Simulation summary

Compound  Case  Functional  Remark  Barrier to migrate 10 Å from its lowest site [eV]
interstitially incorporated Li in amorphous Nb2O5  charge +1, mean over cells  HSE06 on r2SCAN geometries  not checked against measurements; a learned potential made the glass  0.82
interstitially incorporated La in amorphous Ga2O3  charge +3, mean over cells  DD-PBE0 on r2SCAN geometries  not checked against measurements; a learned potential made the glass  4.57
interstitially incorporated Sr in amorphous SiO2  charge +2, mean over cells  HSE06 on r2SCAN geometries  not checked against measurements; a learned potential made the glass  1.09
interstitially incorporated In in amorphous Ta2O5  charge +3, mean over cells  r2SCAN  not checked against measurements; a learned potential made the glass  2.15
interstitially incorporated Ru in amorphous HfAl2O5  charge +2, mean over cells  PBEsol on r2SCAN geometries  not checked against measurements; a learned potential made the glass; an electronic state is unsure  3.54
interstitially incorporated Li in amorphous Zn2SiO4  charge +1, mean over cells  PBEsol on r2SCAN geometries  not checked against measurements; a learned potential made the glass; a lower path may be missing  1.06
an extra Ca atom in amorphous SiO2 of ordinary density, built by bond switching  charge +2, mean over cells  PBEsol on r2SCAN geometries  not checked against measurements; the glass is a bond-switching model  1.02
extra Tl atom in organosilicate glass (SiCOH) with CH2 as a quarter of its bridges  charge +1, mean over cells  DD-PBE0 on r2SCAN geometries  not checked against measurements; the glass is a bond-switching model  1.01
interstitially incorporated Na in amorphous Y2Si2O7  charge +1, mean over cells  HSE06 on r2SCAN geometries  not checked against measurements; a learned potential made the glass; a lower path may be missing  2.62
interstitially incorporated Ru in amorphous TiO2  charge 0, mean over cells  r2SCAN+rVV10 on r2SCAN geometries  not checked against measurements; a learned potential made the glass; a saddle is unconfirmed  2.13
interstitially incorporated Al in amorphous HfO2  charge +1, mean over cells  PBEsol on r2SCAN geometries  not checked against measurements; a learned potential made the glass; charge or spin leaves the guest in some cells; may be too low, as a lower state was found; a lower path may be missing  3.42
interstitially incorporated K in amorphous Al2O3  charge +1, mean over cells  DD-PBE0 on r2SCAN geometries  not checked against measurements; a learned potential made the glass; a lower path may be missing  4.05